Simulation summary

[HSE06 ΔSCF on r2SCAN+rVV10 geometries] β-Si3N4(0001) with 6.0 NH2 and 6.0 NH per nm², Al atom (bonded to 3 N, and to N of the surface) of intact adsorbed Al(NMe2)3, coverage 0.67 per nm² (remark: its lab check passed, but had no case like this; its calibration, in a metal, may not carry over): Al 2p3/2 XPS binding energy referred to the vacuum level of the surface before adsorption and calibrated to a single measured peak = 76.56 eV
[PBE0-D3(BJ)//ωB97X-D3(BJ)] gaseous LaOF, name: fluorooxolanthanum (remark: not checked against measurements; the ion may have a lower form): adiabatic electron affinity (EA_a) = 0.81 eV, vertical detachment energy of the anion = 0.97 eV
[RPBE ΔSCF on r2SCAN+rVV10 geometries] uncovered (110) face of molybdenum, B atom (in BCl2; bonded to 2 Cl, and to 3 Mo of the surface) of the adsorbed product of the step BCl3 → BCl2* + Cl*, surface concentration Γ = 0.89 nm⁻² (remark: its lab check passed, but had no case like this; the product may have lower forms): B 1s core-electron binding energy (CEBE) from EF on a scale anchored to one measured line = 190.04 eV
[HSE06 (relaxed in HSE06)] interstitial O in amorphous InGaZnO4 of low density (4.75 g/cm³), at a site where it rests at charge 0 as a peroxide ion, with O bonded to Ga at 1.94 Å, Zn at 2.21 Å, and O bonded to Ga at 2.05 Å, In at 2.21 Å, Fermi level at the conduction band minimum, against ½O2 (remark: a learned potential made the glass; not checked against measurements, and a related check on crystals missed; one site in one model): charged-state formation energy (q = 0) = 0.80 eV
[r2SCAN+rVV10] OH on S's site in free-standing monolayer 1T-SnS2 (remark: a shallow level, mostly set by the cell's size; depends on the cell's size; such values missed their lab check): (+/0) defect level above the top of the valence band = 1.56 eV, (+/0) defect level below the bottom of the conduction band = 0.40 eV, vacuum-aligned ε(+1/0) = -5.56 eV
[r2SCAN with an RPA correction] cadmium selenide (P63mc), (0001) intrinsic stacking fault with ...ABABCACA... stacking: fault energy per unit area = 2.8 mJ/m²
[transition-state theory on optB88-vdW//r2SCAN+rVV10] germanium (100) surface, 2×1 dimer reconstruction, with one hydrogen atom on each dimer atom, reaction SiH4 → SiH3* + H*, surface cell area 1.28 nm², p = 10 Pa (remark: r2SCAN+rVV10 missed its lab check on sticking probabilities; the product can fall back, so it assumes a further step that takes 1 s; with estimated vibrations): common logarithm of the net per-site reaction rate in s⁻¹ at 150 °C, competition from other reactions ignored = -14.1, common logarithm of the net per-site reaction rate in s⁻¹ at 250 °C, competition from other reactions ignored = -10.8, common logarithm of the net per-site reaction rate in s⁻¹ at 350 °C, competition from other reactions ignored = -9.6, common logarithm of the net per-site reaction rate in s⁻¹ at 450 °C, competition from other reactions ignored = -9.7
[ωB97X-D3(BJ)] gaseous Si(iBu)Cl3, name: trichloro(isobutyl)silane: Si–C interatomic distance (central atom to ligand) = 1.848 Å, Si–Cl interatomic distance (central atom to ligand) = 2.038 Å, min ∠C-Si-Cl = 110 °, widest angle at silicon between Si–C and Si–Cl bonds = 113 °, smallest Cl–Si–Cl bond angle = 107 °, largest chlorine–silicon–chlorine bond angle = 108 °
[DFT (r2SCAN)] rock-salt magnesium oxide, niobium dopant on a magnesium site (NbMg): shortest Nb–O bond length, q = +1 = 2.13 Å, off-center distance of the Nb dopant, charge state +1 = 0.01 Å, shortest Nb–O bond length, q = 0 = 2.23 Å, off-center distance of the Nb dopant, charge state 0 = 0.00 Å
[harmonic transition-state theory on RPBE//rev-vdW-DF2] the reaction cyclo[C(CH2CH3)CH2CH2CH2CH2CH]* → cyclo[C(CH2CH3)CH2CH2CH2CHCH]* + H* on Ru(10-11): log10 of the reverse rate constant in s⁻¹ at 300 °C, per site at unit coverages = 5.9, log10 of the reactive uptake coefficient per gas-surface collision at T = 300 °C = -8.5
[r2SCAN+rVV10//rev-vdW-DF2] CH3CHCH2 adsorbed on Si-terminated PtSi(011) (axes b < a < c) (remark: the same calculation in rev-vdW-DF2 missed its lab check on binding energies): G_ads (harmonic), 10 Pa, 200 °C = -0.69 eV, G_ads (harmonic), 10 Pa, 300 °C = -0.41 eV, G_ads (harmonic), 10 Pa, 400 °C = -0.14 eV
[r2SCAN on r2SCAN+rVV10 geometries] α-cristobalite SiO2(101) with 4.9 single silanols per nm², surface O atom (bonded to Si, and to Hf of the adsorbate; 0.3 Å below the adsorbate-free surface's top heavy atom) beside the adsorbed product of the step O-Hf(NEtMe)3* + iPrOH → O-Hf(NEtMe)2(OiPr)* + HNEtMe (earlier: Hf(NEtMe)4 binds at O-H and loses NEtMe as HNEtMe), coverage 0.61 per nm² (remark: the product may have lower forms): ground-state Bader charge of O = -1.49 e, final-state partial charge on O from Bader analysis, including the charge of the core hole = -0.84 e
[r2SCAN with HSE06 band edges] trigonal yttrium oxyfluoride, interstitial silicon (Si_{i}) (remark: a lower state may be missing; such peaks were too low in GaN): PL peak position for radiative hole capture by the -2 charge state = 3.77 eV
[transition-state theory on r2SCAN+rVV10] otherwise clean (10-10)-oriented Al0.5Ga0.5N surface, reaction H* + H* → H2(g) (recombinative desorption) at two bonded surface atoms (Ga-H and N-H), lateral cell area of 1.27 nm² (remark: this method missed its lab check on barriers; one random arrangement of the alloy): log₁₀ of the first-order rate constant for barrier crossing at 700 °C, in s⁻¹ = 1.3, log₁₀ of the first-order rate constant for barrier crossing at 900 °C, in s⁻¹ = 3.4, log₁₀ of the first-order rate constant for barrier crossing at 1100 °C, in s⁻¹ = 4.9
[DD-RSH-CAM] tetragonal lead titanate (P4mm), aluminum dopant on a titanium site (AlTi) (remark: this method missed its lab check): (0/−) defect level above the top of the valence band = 0.39 eV, (0/−) defect level below the bottom of the conduction band = 3.49 eV
[B3LYP-D4/C-PCM with no outer waters] [WF6]- in aqueous media, octahedrally coordinated, doublet spin state: largest harmonic vibrational wave number ν̃ = 668 cm⁻¹
[ωB97X-D3(BJ)] gaseous TeHBr⁻, doublet, anion of: bromohydridotellurium: harmonic normal-mode frequency no. 1 of 3 counted from the lowest = 128 cm⁻¹, harmonic normal-mode frequency no. 2 of 3 counted from the lowest = 339 cm⁻¹, harmonic normal-mode frequency no. 3 of 3 counted from the lowest = 2192 cm⁻¹
[ωB97M-V/SMD//B3LYP-D4 with 12 explicit outer waters] reaction [Mn(NH3)(H2O)5]²⁺ ⇌ [Mn(NH3)(OH)(H2O)4]⁺ + H⁺ in aqueous solution (remark: this method missed its lab check; the method's mean absolute error on like measurements is 1.6 log units): acidity constant pK_a at 25 °C = 9.6, ΔrG⦵(25 °C) = 54.9 kJ mol⁻¹
[DFT (r2SCAN)] wurtzite gallium nitride, copper dopant on a gallium site (CuGa), total magnetic moment 1 μB for q = -1 and 0 μB for q = -2 (remark: this method missed its lab check): (−/2−) defect level above the top of the valence band = 2.29 eV, (−/2−) defect level below the bottom of the conduction band = 0.07 eV
[ωB97M-V//ωB97X-D3(BJ)] gas-phase ion-pair formation e⁻ + Si(allyl)H3 → Si(allyl)H2⁺ + H⁻ + e⁻ (remark: not checked against measurements): thermodynamic threshold energy at 0 K = 9.53 eV
[PBEsol on r2SCAN+rVV10 geometries] rutile TiO2 supercell (8 formula units) with 1 Hf substituting for Ti, C2 phase under (001) epitaxial strain of +2%, referred to ideal rutile axes a ≤ b (remark: this method missed its lab check): ε∞,aa = 6.44, optical dielectric constant along the b axis = 6.44, cc component of the high-frequency dielectric tensor ε∞ = 7.99
[r2SCAN+rVV10] Ga-doped wurtzite Al0.75Sc0.25N with Ga on 8.33% of cation sites, (0001) film, equibiaxial strain +2%, one SQS realization (Al32Sc12Ga4N48), single polarization domain (remark: not checked against measurements): e33 = 2.73 C m⁻², e31 = -0.62 C m⁻², e15 = -0.15 C m⁻², clamped-film piezoelectric coefficient e31,f = -2.25 C m⁻²
[r2SCAN+rVV10] porous organosilicate glass (SiCOH) with two methyl groups to three Si (modelled as Si27C18O45H54), one CO2 molecule, at one cell's bottleneck, centred 2.64 Å from the nearest atom of the undisturbed glass, closest contact C to H 2.75 Å, at the transition state (remark: the glass is a bond-switching model; one of the path's saddles is unconfirmed, so the barrier may be too low; a lower path may be missing): 7th highest guest harmonic frequency in the frozen-host approximation = 30 cm⁻¹
[rev-vdW-DF2] reaction 7 CoSi(s) + Co(iPr-dad)2(g) → 4 Co2Si(s) + Si3N4(s) + 8 C(s) + 8 CH4(g), iPr-dad: 1,4-diisopropyl-1,4-diazabutadiene (remark: this method missed its lab check, putting depositions too far uphill): electronic reaction energy ΔEr = -10.19 eV, reaction free energy at 200 °C with each gas at 1 bar = -14.91 eV, reaction free energy at 300 °C with each gas at 1 bar = -15.75 eV, reaction free energy at 400 °C with each gas at 1 bar = -16.57 eV
[harmonic transition-state theory on RPBE//rev-vdW-DF2] Al(CH3CH(CH2)CH3)3Cl(ad) → Al(CH3CH(CH2)CH3)3(ad) + Cl(ad) on RuAl(100) (Al-terminated): 200 °C forward rate constant, log10(k/s⁻¹) = 5.2, 300 °C forward rate constant, log10(k/s⁻¹) = 6.6, 400 °C forward rate constant, log10(k/s⁻¹) = 7.6, log10 of the reverse rate constant in s⁻¹ at 300 °C, per site at unit coverages = 9.4
[optB88-vdW//rev-vdW-DF2] Al(CH3CH(CH2)CH3)2Cl adsorbed on Al/Rh-terminated RhAl(110) (remark: the same calculation in rev-vdW-DF2 missed its lab check on binding energies; an adsorbate has partly split): G_ads (harmonic), 10 Pa, 200 °C = -0.76 eV, G_ads (harmonic), 10 Pa, 300 °C = -0.46 eV, G_ads (harmonic), 10 Pa, 400 °C = -0.16 eV
[r2SCAN+rVV10] Si(100)-(2×1), with one H on each dimer atom, reaction Si-H* + Si(nPr)Cl3 → Si-Si(nPr)Cl2* + HCl (ligand exchange on a hydrogen-ended surface), 1.18 nm² cell: interatomic distance of the newly created Si-Si bond in the reaction product = 2.34 Å
[a collision-limit estimate on ωB97M-V//PBE0-D3(BJ)] the gas-phase reaction PMe2(NEt2) → PMe2 + NEt2 (remark: not checked against measurements): log10 of an upper bound on the high-pressure rate constant in s⁻¹ at 200 °C = -12.1, log10 of an upper bound on the high-pressure rate constant in s⁻¹ at 300 °C = -6.6, log10 of an upper bound on the high-pressure rate constant in s⁻¹ at 400 °C = -2.7
[rev-vdW-DF2//r2SCAN+rVV10] bare C54 TiSi2(001) surface, reaction Mo(MeCp)(CO)2(NO) → Mo(MeCp)(CO)2* + NO* (Mo(MeCp)(CO)2(NO) = dicarbonyl(methylcyclopentadienyl)(nitrosyl)molybdenum), slab cell with a surface area of 1.57 nm² (remark: not checked against measurements; the slab has a lower form): ΔE, separated reactants → adsorbed products = -4.97 eV
[dielectric-dependent range-separated hybrid r2SCAN] molybdenum ad-atom on a single freestanding sheet of 2H-phase MoSe2 (remark: the defect holds the carrier little better than the perfect sheet does; the same atoms are lower as another defect; a charge is only barely stable; such values missed their lab check): (−/2−) defect level above the top of the valence band = 2.39 eV, (−/2−) defect level below the bottom of the conduction band = 0.04 eV, vacuum-aligned ε(-1/-2) = -3.59 eV
[DFT (PBEsol)] rutile TiO2 with 5 Sn for Ti in 8 formula units, one quasi-random cell, stress-free, space group Imm2, the ideal rutile cell's axes a ≤ b (remark: the same calculation in r2SCAN+rVV10 missed its lab check; undoped rutile TiO2 comes out much too soft): a-axis soft-mode frequency = 178 cm⁻¹, soft-mode frequency ωs in the b direction = 178 cm⁻¹, polar soft-mode frequency ωSM along c = 333 cm⁻¹, Δε_soft/ε_ion along a = 0.10, soft-mode share of the b-axis lattice permittivity = 0.10, soft-mode fraction of the ionic dielectric constant along c = 0.36
[DFT (r2SCAN)] amorphous Ga-Zn oxide (Ga:Zn = 5:1), O atom (neighbours Ga at 1.82 Å (which has 4 O), Ga at 1.90 Å (3 O), Ga at 1.95 Å (5 O); 3.29 Å from the defect) at an O vacancy holding one H (charge 0; as H on metal; the missing O was bonded to 2 Ga and 1 Zn; nearest metals Ga at 1.9 Å, Ga at 2.0 Å, Zn at 2.3 Å, Ga at 3.2 Å and Ga at 3.3 Å) (remark: a learned potential made the glass; it may ionize in a larger cell; this form is never the stable one in HSE06): s-orbital spin population in the atom's PAW sphere = 0.006 electrons, p-projected spin density integrated over the atomic PAW sphere = 0.042 electrons